Calculated properties

An O atom (bonded to 2 Ga and 2 Zn; 3.75 Å from the defect) at an O vacancy holding one H (charge -1; as H on metal; the missing O was bonded to 1 In, 1 Ga and 1 Zn; nearest metals In at 1.9 Å, Ga at 2.1 Å, Zn at 2.1 Å, Ga at 2.8 Å and Ga at 3.2 Å) in InGaZnO4 in the amorphous phase was studied in LAK on r2SCAN geometries (remark: such values missed their lab check; a learned potential made the glass; it may ionize in a larger cell; metals trap two of the electrons, and in HSE06 such forms are almost never as stable as charge +1), where its C_Q (e²qQ/h) of ¹⁷O equals -2.59 MHz.